[DFT-r2SCAN] Al₅MoO₉ in P-3: mass that the first step takes up as Ni = 11.7 %